otherwise hydrogen-covered (0001) surface of GaN in its (2 × 2) reconstruction with nitrogen adatoms, reaction NH2* + H* → NH3(g) (recombinative desorption) at an adatom and the nearest rest atom (N-H and Ga-NH2), 1.05 nm² supercell by HSE06-D3(BJ)//r2SCAN+rVV10 (remark: not checked against measurements) => net reaction energy to the desorbed, separated products 3.23 eV, reaction energy to the adsorbed products, before desorption 1.68 eV, energy of desorption of the gaseous product 1.55 eV
the reaction RuF5* + Al* → RuF4* + AlF* on Ru(0001) by optB88-vdW//rev-vdW-DF2 (remark: this method puts whole depositions too far uphill) => energy change of the surface reaction, each species adsorbed on its own -2.08 eV
Al(acac)(CH3)2 adsorbed on Mo(110), acac: acetylacetonate by optB88-vdW//rev-vdW-DF2 (remark: the same calculation in rev-vdW-DF2 missed its lab check on binding energies; some starts fell apart, so it may be short-lived) => harmonic free energy of adsorption at 10 Pa and 200 °C -1.36 eV, harmonic free energy of adsorption at 10 Pa and 300 °C -1.02 eV, harmonic free energy of adsorption at 10 Pa and 400 °C -0.69 eV
atomic F adsorbed on α-cristobalite SiO2(101) with 4.9 Si-CH3 per nm², 0.61 adsorbates per nm² by ωB97M-V//r2SCAN+rVV10 (remark: not checked against measurements; at best metastable, as a reacted form is lower in r2SCAN+rVV10; a bond of the surface opens) => E$_{ad}$ (negative values indicate attraction to the surface) -0.60 eV, adsorption energy referenced to half a gas-phase F$_2$ molecule 0.22 eV
monoclinic (P21/c) HfO2 with La on 12.5% of the cation sites, Ti on 6.25% of the cation sites and compensating vacancies on 3.12% of the O sites, stress-free, one quasi-random Hf26La4Ti2O62 cell by HSE06 (remark: not checked against measurements) => tr(ε$_∞$)/3 4.30
wurtzite-structure AlN containing 12.5 at.% gallium and 12.5 at.% lutetium relative to total cations, fully relaxed, single Al$_{36}$Ga$_6$Lu$_6$N$_{48}$ SQS by r2SCAN+rVV10 => ρ 4.827 g/cm3, effective polar phonon frequency for E ⊥ c 621 cm⁻¹, effective frequency of polar phonons polarised along c 559 cm⁻¹
hydrogen interstitial (H_i) in a-InGaZnO$_4$ quenched at a rate of 3 K/ps, sample average by DD-PBE0 (remark: a learned potential made the glass; not checked against measurements; some of its traps are shallow in r2SCAN, and may ionise in a larger cell) => depth of the thermodynamic transition level ε(+1/-1) below the CBM, using the most stable site for each charge -0.27 eV
Si(100)-(2×1), with one H on each dimer atom, S atom (in F2S; bonded to 2 F, and to 2 Si of the surface) of reacted SF4 (split into F2S (on Si) and 2 × F (on Si)), coverage 0.85 per nm² by r2SCAN+rVV10 (remark: other products may be lower) => S–F bond length 1.76 Å, shortest adsorbate–surface S–Si distance 2.28 Å, maximum bond length r$_{max}$(S–Si_surf) 2.29 Å, height h above the top non-H atom of the adsorbate-free slab -1.8 Å
monoclinic zirconium oxide, pair made of interstitial O and interstitial O, charge -2, atom: O with 1 O at 1.44 Å and 4 Zr at 2.09 to 2.74 Å, part of the defect by HSE06 ΔSCF on r2SCAN geometries (remark: such values missed their lab check) => O 1s core-level binding energy shift relative to the average over O sites in the perfect crystal 1.28 eV
the gas-phase reaction La(tBu)3 → LaH(tBu)2 + Me2C=CH2 by transition-state theory on PBE0-D3(BJ) (remark: not checked against measurements; the saddle lies below the separated products) => log10 of the first-order rate coefficient at the high-pressure limit, in s⁻¹, at 200 °C 6.5, log10 of the first-order rate coefficient at the high-pressure limit, in s⁻¹, at 300 °C 7.6, log10 of the first-order rate coefficient at the high-pressure limit, in s⁻¹, at 400 °C 8.5
NbS⁺ formation from gaseous NbS$_2$⁺ by neutral loss of S by ωB97M-V//ωB97X-D3(BJ) (remark: not checked against measurements; unsure, as CCSD(T) disagrees) => E$_{diss}$ at 0 K 4.10 eV
intermetallic CaRhSn$_2$ in Cmcm, at the r2SCAN equilibrium geometry, lattice constants ordered a < c < b by PBEsol => product of bulk resistivity and electron mean free path for current along a, with constant mean free path 14.7 ×10⁻¹⁶ Ω m², resistivity–mean free path product for transport along b, constant-λ approximation 23.3 ×10⁻¹⁶ Ω m², ρλ along the c axis at constant λ 18.8 ×10⁻¹⁶ Ω m², ρ×λ figure of merit (constant mean free path, from the isotropic average of the conductivity tensor) 18.3 ×10⁻¹⁶ Ω m²
baddeleyite-type hafnium dioxide, substitutional B on the Hf site, charge 0, spin 1/2, about C1 symmetry, nucleus: Hf with 7 O at 2.03 to 2.25 Å, 4.22 Å from the atom with the most spin by HSE06 => site spin magnetisation (Voronoi-cell integration) 0.009 electrons, integrated s spin density inside the atomic PAW sphere 0.001 electrons, N$_p$↑ − N$_p$↓ in the atom's PAW sphere 0.003 electrons, atomic d spin population ρ$_d$ (PAW sphere) 0.005 electrons
niobium trialuminide (Al$_3$Nb) in I4/mmm, off-center substitutional F at the Al site, Al site, Wyckoff position 4d, Al3Ti-type (D0_22) by r2SCAN + defect scattering theory (remark: not checked against measurements; only the initial slope, as a whole at.% may add far less) => orientationally averaged specific residual resistivity (dilute limit) 281 μΩ cm per at.%, Δρ$_0$,a/c in the dilute limit 209 μΩ cm per at.%, dilute-limit defect resistivity per at.% for current along c 425 μΩ cm per at.%
WO adsorbed on W(110) by rev-vdW-DF2 => Bader charge on the adsorbate (net) -0.55 e, work function change upon adsorption at one adsorbate per 1.14 nm² -0.28 eV, top harmonic vibrational frequency of the adsorbed species 669 cm⁻¹
the aqueous reaction Si(OH)2(CH3)(OSi(OH)3) + H2O → Si(OH)3(CH3) + Si(OH)4, undissociated molecules at 1 mol/L in pure water, no explicit solvent by ωB97M-V/C-PCM//B3LYP-D4 (remark: checked against only a few measurements) => ΔG at 25 °C 6.7 kJ/mol
MoO(HCl)(NH)Cl2 adsorbed on Mo/N-terminated β-Mo2N(001) by rev-vdW-DF2 (remark: some starts fell apart, so it may be short-lived) => Bader charge on the adsorbate (net) -1.46 e, work function change upon adsorption at one adsorbate per 1.08 nm² -0.23 eV, top harmonic vibrational frequency of the adsorbed species 3389 cm⁻¹
rutile stannic oxide in P4$_2$/mnm, pair made of a missing Sn atom and H at an interstitial site, q = -2, S = 1/2, approximately C1 symmetry by HSE06 => sum of H atomic spin populations 0.00 electrons, sum of O atomic spin populations 1.01 electrons, sum of Sn atomic spin populations -0.01 electrons
gas-phase reaction of Ru(CH$_2$CHCHCH$_2$)(CO)$_2$ with SiH$_2$Cl$_2$ giving the oxidative-addition product RuH(CH$_2$CHCHCH$_2$)(SiHCl$_2$)(CO)$_2$ by transition-state theory with Eckart tunneling on ωB97M-V//ωB97X-D3(BJ) (remark: this method missed its lab check on rates; a far lower saddle may exist; may be far slower at low pressure) => common logarithm of the limiting high-pressure reaction probability per collision at 100 °C -8.3, common logarithm of the limiting high-pressure reaction probability per collision at 200 °C -7.8, common logarithm of the limiting high-pressure reaction probability per collision at 300 °C -7.4, common logarithm of the limiting high-pressure reaction probability per collision at 400 °C -7.1
metallic rhodium (Rh) in Fm-3m, freestanding 1.21 nm (110) film, 9-atomic-layer slab, ordered O adsorption on the top side at 9.8 × 10¹⁴ atoms/cm², conduction along [1-10] at 300 K, site-projected within atomic spheres by r2SCAN (remark: magnetic here, unlike the bulk, perhaps spuriously; functionals differ widely on its moments; another spin state competes) => layer-resolved ballistic conductance fraction (layer 6 from the top) 11.0 %, layer-resolved ballistic conductance fraction (layer 7 from the top) 10.0 %, layer-resolved ballistic conductance fraction (layer 8 from the top) 10.3 %, layer-resolved ballistic conductance fraction (layer 9 from the top) 10.8 %
(32-51) TB in WC-type TaN by RPBE (remark: not checked against measurements) => grain boundary energy 2.548 J/m2
atomic H adsorbed on amorphous Al2O3 with 7.2 F per nm², 0.90 adsorbates per nm² by r2SCAN+rVV10 (remark: one small patch, and a learned potential made the glass; the surface is metastable, as it has a lower form) => substrate deformation energy E$_{def}$,sub 1.80 eV, adsorbate-surface interaction energy E$_{int}$ at the adsorbed geometry -2.68 eV, nonlocal correlation contribution to the adsorption energy (dispersion) -0.05 eV, change in vibrational zero-point energy (ZPE) due to adsorption 0.31 eV, top harmonic vibrational wavenumber of the adsorbate 3218 cm⁻¹
pristine Cu(111), (cyclopentadienyl)tris(dimethylamido)hafnium adsorbed on a full inhibitor layer of iodoethane (bound by EtI → C2H5* + I*; 2.7 per nm²), less one molecule per cell,, 1.48 nm² surface unit cell, gas-phase pressure of 10 Pa by transition-state theory on rev-vdW-DF2//r2SCAN+rVV10 (remark: not checked against measurements; with estimated vibrations) => log10 θ$_{eq}$ of the intact molecule at 250 °C, neglecting reactions -6.9
HfF$_4$(100) plus one HfF$_4$ unit, reaction Hf(py)* + pyridine(g) → Hf(py)2* (py = pyridine) at the added Hf atom (originally bonded to 6 F), 1.52 nm² supercell by rev-vdW-DF2//r2SCAN+rVV10 (remark: not checked against measurements) => reaction energy of the ligand's uptake -1.45 eV
polar orthorhombic (Pca21) Hf$_{0.5}$Zr$_{0.5}$O$_2$ with Ti on 6.25% of the cation sites, (001) film, 0% biaxial strain, Hf$_{15}$Zr$_{15}$Ti$_2$O$_{64}$ SQS cell, homogeneous polarization switching with polar and spacer layers interchanged by HSE06 on r2SCAN+rVV10 geometries => computed band gap (at the transition state) 4.9 eV
aqueous conversion of [Cd(HO2)(H2O)5]⁺ (octahedral, singlet, ligand bound by 1 O, protonated at O) to [Cd(H2O2)(OH)(H2O)4]⁺ (octahedral, singlet, ligand bound by 1 OH, protonated at O and coordinated O), balanced by liquid water; ligand, in any protonation state: peroxide by ωB97M-V/SMD//B3LYP-D4 with 12 explicit outer waters and a learned potential's vibrations (remark: not checked against measurements; unsure by about 10 kJ/mol) => standard Gibbs free energy change at 25 °C 14.0 kJ/mol
gaseous Ga(OH2), name: aquagallium by ωB97M-V//ωB97X-D3(BJ) (remark: not checked against measurements) => vertical ionization potential 5.14 eV, adiabatic ionization energy 5.06 eV, adiabatic EA (anion relaxes to weakly associated fragments) 0.36 eV, vertical detachment energy of the anion (weakly bound fragments) 0.53 eV
Al2Ti in Cmmm, Ti vacancy, with the a axis shorter than b by r2SCAN => relaxation volume V$_{rel}$ calculated with a supercell of 96 lattice sites -3.2 Å3
an isolated pair of neutral Sr and Tl atoms, lowest electronic state found, relative to the separate atoms by scalar-relativistic PBE0 (remark: not checked against measurements; lacks spin-orbit coupling, which matters here) => energy relative to the separated atoms at R = 1.8 Å 14.03 eV, energy relative to the separated atoms at R = 2 Å 7.076 eV, energy relative to the separated atoms at R = 2.2 Å 3.426 eV, energy relative to the separated atoms at R = 2.4 Å 1.505 eV, energy relative to the separated atoms at R = 2.6 Å 0.541 eV, energy relative to the separated atoms at R = 2.8 Å 0.072 eV
aqueous-phase deprotonation step [Si(H$_3$SiO$_4$)(OH)$_3$] → [Si(H$_2$SiO$_4$)(OH)$_3$]⁻ + H⁺, ligand, in any protonation state: silicate by r2SCAN-D4/SMD//B3LYP-D4 with no outer waters and a literature proton hydration energy (remark: the same calculation in ωB97M-V/SMD missed its lab check; the method's mean absolute error on like measurements is 4.0 log units) => −log K$_a$ at 25 °C 10.7
4H-carborundum in P6$_3$mc, Ti at an interstitial site, 4H polytype, charge +1, spin 3/2, about C3v symmetry, nucleus: Si with 4 C at 1.79 to 1.98 Å and 1 Ti at 2.22 Å, 2.22 Å from the atom with the most spin, mean of 3 alike by DD-PBE0 on HSE06 geometries => site spin magnetisation (Voronoi-cell integration) 0.083 electrons
3C-SiC (F-43m) at a substitutional Ga doping level of 4.5×10²⁰/cm³ (0.926% of C sites), periodic neutral impurities, r2SCAN lattice of the undoped host, spin-orbit coupling neglected by TASK on r2SCAN geometries (remark: not checked against measurements) => dopant-induced shift of the lowest split conduction-band-edge level in the minority spin channel -0.042 eV, share of the minority-spin CBM spectral weight carried by the lowest split level 33 %, ΔE on doping, 2nd-lowest split CBM level (minority spin) 0.038 eV, spectral weight of the next-to-lowest minority-spin level formed by the splitting of the bottom of the conduction band 66 %